DFT results

tetragonal CaNi2Si2 (space group I4/mmm, tetragonal), wavelength: 633, thickness: 10; PBEsol, for the best-conducting or the mean polarisation (remark: above a zero of ε1 at 2.56 eV that is too damped to count); E_pl of the lowest plasmon mode (best-conducting or average polarization): 16.26 eV
tetragonal HfTa10O25 (space group P-4m2, tetragonal), wavelength: 633, thickness: 10; r²SCAN, for the best-conducting or the mean polarisation; E_pl of the lowest plasmon mode (best-conducting or average polarization): 2.02 eV
hexagonal CsMo3S3 (space group P6_3/m, hexagonal), wavelength: 633, thickness: 10; r²SCAN+rVV10, for the best-conducting or the mean polarisation; E_pl of the lowest plasmon mode (best-conducting or average polarization): 0.84 eV; photon energy for an interband contribution of 1 to the imaginary permittivity (light polarized along the best-conducting direction or polarization-averaged): 2.10 eV
hexagonal LiCuAl (space group P6_3/mmc, hexagonal), wavelength: 250, thickness: 10; PBEsol, for the best-conducting or the mean polarisation; E_pl of the lowest plasmon mode (best-conducting or average polarization): 13.72 eV
trigonal LiMgGa (space group P-3m1, trigonal); r²SCAN, for the best-conducting or the mean polarisation; E_pl of the lowest plasmon mode (best-conducting or average polarization): 12.52 eV
C14 ZrAl2 (space group P63/mmc), wavelength: 250, thickness: 10; PBE, for the best-conducting or the mean polarisation; E_pl of the lowest plasmon mode (best-conducting or average polarization): 15.89 eV
LiCaPd (space group Pnma), wavelength: 633, thickness: 10; PBEsol, for the best-conducting or the mean polarisation; E_pl of the lowest plasmon mode (best-conducting or average polarization): 8.79 eV
hexagonal HfTiInC (space group P6_3mc, hexagonal); r²SCAN+rVV10, for the best-conducting or the mean polarisation; E_pl of the lowest plasmon mode (best-conducting or average polarization): 14.95 eV
Mg5Hg3Ga2 (space group P4/mmm); r²SCAN, for the best-conducting or the mean polarisation; E_pl of the lowest plasmon mode (best-conducting or average polarization): 11.59 eV
orthorhombic TiHCl (space group Pmmn, orthorhombic); r²SCAN, for the best-conducting or the mean polarisation; E_pl of the lowest plasmon mode (best-conducting or average polarization): 3.52 eV
orthorhombic VMo11 (space group Immm, orthorhombic), wavelength: 633, thickness: 10; r²SCAN, for the best-conducting or the mean polarisation; E_pl of the lowest plasmon mode (best-conducting or average polarization): 11.20 eV
AuGa2 (space group Fm-3m); r²SCAN, for the best-conducting or the mean polarisation; E_pl of the lowest plasmon mode (best-conducting or average polarization): 14.69 eV
SrOsO3 (space group Pm-3m); r²SCAN, for the best-conducting or the mean polarisation; E_pl of the lowest plasmon mode (best-conducting or average polarization): 1.71 eV
BaPd2Ge2 (space group I4/mmm); r²SCAN, for the best-conducting or the mean polarisation; E_pl of the lowest plasmon mode (best-conducting or average polarization): 11.81 eV
tetragonal Y2BiTh2O6 (space group I4/mmm, tetragonal); r²SCAN, for the best-conducting or the mean polarisation; E_pl of the lowest plasmon mode (best-conducting or average polarization): 1.82 eV
CaNiN (space group P4/mmm), wavelength: 633, thickness: 10; PBEsol, for the best-conducting or the mean polarisation; E_pl of the lowest plasmon mode (best-conducting or average polarization): 8.06 eV
tetragonal Li2MgPb3 (space group P4/mmm, tetragonal), wavelength: 633, thickness: 10; PBEsol, for the best-conducting or the mean polarisation; E_pl of the lowest plasmon mode (best-conducting or average polarization): 12.10 eV
ZrNbS6 (space group Pm), wavelength: 633, thickness: 10; r²SCAN, for the best-conducting or the mean polarisation; E_pl of the lowest plasmon mode (best-conducting or average polarization): 1.08 eV
orthorhombic MgPdSn (space group Pnma, orthorhombic); r²SCAN, for the best-conducting or the mean polarisation; E_pl of the lowest plasmon mode (best-conducting or average polarization): 13.84 eV
NiAs-type PtBi (space group P6_3/mmc, hexagonal); r²SCAN+rVV10, for the best-conducting or the mean polarisation; E_pl of the lowest plasmon mode (best-conducting or average polarization): 13.36 eV
tetragonal LaAuSb2 (space group P4/nmm, tetragonal), wavelength: 633, thickness: 10; PBEsol, for the best-conducting or the mean polarisation; E_pl of the lowest plasmon mode (best-conducting or average polarization): 13.09 eV
tetragonal Na4AuHg (space group I422, tetragonal), wavelength: 633, thickness: 10; PBEsol, for the best-conducting or the mean polarisation; E_pl of the lowest plasmon mode (best-conducting or average polarization): 7.05 eV
Sr3Bi4I2 (space group I4/mmm); r²SCAN, for the best-conducting or the mean polarisation; E_pl of the lowest plasmon mode (best-conducting or average polarization): 3.05 eV
trigonal AgTe2 (space group P-3m1, trigonal); r²SCAN+rVV10, for the best-conducting or the mean polarisation; E_pl of the lowest plasmon mode (best-conducting or average polarization): 15.83 eV
rhombohedral Pd3S8 (space group R-3, rhombohedral); r²SCAN, for the best-conducting or the mean polarisation (remark: above a zero of ε1 at 2.25 eV that is too damped to count); E_pl of the lowest plasmon mode (best-conducting or average polarization): 21.16 eV
monoclinic ScZr3S6 (space group C2/m, monoclinic); r²SCAN, for the best-conducting or the mean polarisation (remark: above a zero of ε1 at 1.86 eV that is too damped to count); E_pl of the lowest plasmon mode (best-conducting or average polarization): 19.95 eV
cubic Sr2RhHg (space group Fm-3m, cubic), wavelength: 633, thickness: 10; PBEsol, for the best-conducting or the mean polarisation (remark: above a zero of ε1 at 0.84 eV that is too damped to count); E_pl of the lowest plasmon mode (best-conducting or average polarization): 7.32 eV
tetragonal AgBrF (space group P4/mmm, tetragonal); r²SCAN, for the best-conducting or the mean polarisation; E_pl of the lowest plasmon mode (best-conducting or average polarization): 3.00 eV
ScZr3Ni2 (space group Fmm2); r²SCAN, for the best-conducting or the mean polarisation; E_pl of the lowest plasmon mode (best-conducting or average polarization): 16.00 eV
MgPd2Sn (space group P63/mmc); r²SCAN, for the best-conducting or the mean polarisation (remark: above a zero of ε1 at 3.35 eV that is too damped to count); E_pl of the lowest plasmon mode (best-conducting or average polarization): 13.83 eV
orthorhombic CuSbTe (space group Cmcm, orthorhombic); r²SCAN, for the best-conducting or the mean polarisation; E_pl of the lowest plasmon mode (best-conducting or average polarization): 16.40 eV
monoclinic SrPd2Bi2 (space group P2_1/m, monoclinic); r²SCAN+rVV10, for the best-conducting or the mean polarisation (remark: above a zero of ε1 at 2.58 eV that is too damped to count); E_pl of the lowest plasmon mode (best-conducting or average polarization): 10.92 eV